Q: What does r2SCAN shifted to the HSE06 gap give for SrCu3O4 [Cmmm]?
A: The refractive index at 589 nm (along a) is 2.75, the refractive index at 589 nm (along b) is 2.62 and the refractive index at 589 nm (along c) is 1.82.

Q: What does r2SCAN shifted to the HSE06 gap + SOC give for Ag₃BiS₃ [R3c]?
A: The refractive index at 589 nm (across c) is 3.59 and the refractive index at 589 nm (along c) is 3.31.

Q: What does r2SCAN shifted to the HSE06 gap give for Cs₂BaAs₂O₆ [C2/m]?
A: The refractive index at 589 nm (along b) is 1.76, the refractive index at 589 nm (at 11° from a) is 1.76 and the refractive index at 589 nm (at 22° from c) is 1.80.

Task: estimate the r2SCAN+U shifted to the HSE06 gap result for Ac₂ZnCoO₆ [R-3].
Answer: refractive index at 589 nm (across c) 2.77 and refractive index at 589 nm (along c) 2.79

Q: What does r2SCAN shifted to the HSE06 gap give for Sc₂SnS₄ [Cmcm]?
A: The refractive index at 589 nm (along a) is 3.34, the refractive index at 589 nm (along b) is 3.26 and the refractive index at 589 nm (along c) is 3.18.

Q: What does r2SCAN+rVV10 shifted to the HSE06 gap give for ordered Hg₀.₅Cd₀.₅Br₂ [P-4m2]?
A: The refractive index at 589 nm (across c) is 2.09 and the refractive index at 589 nm (along c) is 2.12.

Task: estimate the r2SCAN+rVV10 shifted to the HSE06 gap result for K₄La₃NpTe₈ [R-3m].
Answer: refractive index at 589 nm (across c) 2.94 and refractive index at 589 nm (along c) 2.50

Q: What does r2SCAN+rVV10 shifted to the HSE06 gap give for C₁₂H₁₄N₄O₆Zn [P-1]?
A: The refractive index at 589 nm (at 51° from a) is 1.49, the refractive index at 589 nm (at 12° from c) is 1.81 and the refractive index at 589 nm (at 38° from b) is 1.92.

Q: What does r2SCAN shifted to the HSE06 gap + SOC give for SrCa₂PbSe₄ [P2/m]?
A: The refractive index at 589 nm (at 9° from a) is 2.78, the refractive index at 589 nm (along b) is 2.84 and the refractive index at 589 nm (nearly perpendicular to the ab plane) is 2.85.

Q: What does r2SCAN+rVV10 shifted to the HSE06 gap give for Ba₂CeZnS₅ [Cmc2₁]?
A: The refractive index at 589 nm (along a) is 2.62, the refractive index at 589 nm (along b) is 2.65 and the refractive index at 589 nm (along c) is 2.45.

Task: estimate the r2SCAN+rVV10 shifted to the HSE06 gap result for AgGe₂AsSe₆ [C2/c].
Answer: refractive index at 589 nm (along b) 3.60, refractive index at 589 nm (at 34° from a) 3.68 and refractive index at 589 nm (at 53° from c) 4.63

Q: What does r2SCAN shifted to the HSE06 gap give for ordered Ge₀.₅Si₀.₅O₂ [P3₁21]?
A: The refractive index at 589 nm (across c) is 1.60 and the refractive index at 589 nm (along c) is 1.61.

Q: What does r2SCAN+rVV10 shifted to the HSE06 gap give for Tl₃Sn₂TaS₆ [C2/m]?
A: The refractive index at 589 nm (at 4° from a) is 2.56, the refractive index at 589 nm (along b) is 2.77 and the refractive index at 589 nm (nearly perpendicular to the ab plane) is 4.10.

Q: What does r2SCAN shifted to the HSE06 gap give for Na₃Cr₂H₉ [P-3m1]?
A: The refractive index at 589 nm (across c) is 1.87 and the refractive index at 589 nm (along c) is 1.84.

Task: estimate the r2SCAN shifted to the HSE06 gap result for CsCu₃Sc₂S₅ [Cmcm].
Answer: refractive index at 589 nm (along a) 3.02, refractive index at 589 nm (along b) 3.05 and refractive index at 589 nm (along c) 3.21

Q: What does r2SCAN+U shifted to the HSE06 gap give for Mg₂InWO₆ [P1]?
A: The refractive index at 589 nm (at 23° from b) is 2.03, the refractive index at 589 nm (at 46° from c) is 2.12 and the refractive index at 589 nm (at 34° from a) is 2.23.

Q: What does r2SCAN+U shifted to the HSE06 gap give for Ti₆VO₁₂ [P-1]?
A: The refractive index at 589 nm (at 50° from b) is 2.06, the refractive index at 589 nm (at 15° from a) is 2.17 and the refractive index at 589 nm (at 42° from c) is 2.50.

Q: What does r2SCAN+U shifted to the HSE06 gap give for NiP₂O₇ [P-1]?
A: The refractive index at 589 nm (at 4° from a) is 1.44, the refractive index at 589 nm (at 29° from c) is 1.83 and the refractive index at 589 nm (at 10° from b) is 1.83.

Q: What does r2SCAN shifted to the HSE06 gap give for SrCu2(TeO3)2Cl2 [P21]?
A: The refractive index at 589 nm (at 29° from c) is 1.98, the refractive index at 589 nm (along b) is 1.98 and the refractive index at 589 nm (at 36° from a) is 2.01.

Q: What does r2SCAN shifted to the HSE06 gap + SOC give for ordered LaI₁.₅Cl₁.₅ [P-6]?
A: The refractive index at 589 nm (across c) is 2.21 and the refractive index at 589 nm (along c) is 2.22.

Task: estimate the r2SCAN+U shifted to the HSE06 gap result for Ni2Mn3Nb(PO4)6 [P1].
Answer: refractive index at 589 nm (at 55° from c) 1.85, refractive index at 589 nm (at 39° from a) 1.87 and refractive index at 589 nm (at 17° from b) 1.92

Q: What does r2SCAN+rVV10 shifted to the HSE06 gap give for CaSc2I6 [P-1]?
A: The refractive index at 589 nm (at 20° from b) is 2.15, the refractive index at 589 nm (at 38° from a) is 2.24 and the refractive index at 589 nm (at 54° from c) is 3.00.

Task: estimate the r2SCAN shifted to the HSE06 gap result for trilithium tantalate [C2/m].
Answer: refractive index at 589 nm (at 23° from a) 1.85, refractive index at 589 nm (along b) 2.00 and refractive index at 589 nm (at 36° from c) 2.07

Task: estimate the r2SCAN shifted to the HSE06 gap result for Li₄MgPoO₆ [C2].
Answer: refractive index at 589 nm (at 32° from c) 1.94, refractive index at 589 nm (along b) 1.97 and refractive index at 589 nm (at 12° from a) 1.98

Q: What does r2SCAN shifted to the HSE06 gap give for Li₄YTaO₆ [C2]?
A: The refractive index at 589 nm (perpendicular to the ab plane) is 1.86, the refractive index at 589 nm (along a) is 1.92 and the refractive index at 589 nm (along b) is 1.93.

Q: What does r2SCAN shifted to the HSE06 gap give for Sr₆Nb₂O₁₁ [P1]?
A: The refractive index at 589 nm (at 22° from a) is 1.96, the refractive index at 589 nm (at 53° from b) is 1.97 and the refractive index at 589 nm (nearly perpendicular to the ab plane) is 1.98.

Q: What does r2SCAN shifted to the HSE06 gap give for RbLi₆OsO₆ [R-3m]?
A: The refractive index at 589 nm (across c) is 1.99 and the refractive index at 589 nm (along c) is 1.94.

Task: estimate the r2SCAN+rVV10 shifted to the HSE06 gap result for DyAgTe₂ [P-42₁m].
Answer: refractive index at 589 nm (across c) 3.79 and refractive index at 589 nm (along c) 3.71

Task: estimate the r2SCAN shifted to the HSE06 gap result for Rb₂GeCl₂F₄ [C2/m].
Answer: refractive index at 589 nm (at 25° from c) 1.52, refractive index at 589 nm (along b) 1.53 and refractive index at 589 nm (at 22° from a) 1.60

Task: estimate the r2SCAN+rVV10 shifted to the HSE06 gap result for Ag₄CuCl₅ [R3m].
Answer: refractive index at 589 nm (across c) 1.98 and refractive index at 589 nm (along c) 2.41

Task: estimate the r2SCAN shifted to the HSE06 gap result for Y3TaO7 [Cmcm].
Answer: refractive index at 589 nm (along a) 2.05, refractive index at 589 nm (along b) 2.04 and refractive index at 589 nm (along c) 1.99

Q: What does r2SCAN+U shifted to the HSE06 gap give for K2MnCl2F2 [I4/mmm]?
A: The refractive index at 589 nm (across c) is 1.58 and the refractive index at 589 nm (along c) is 1.63.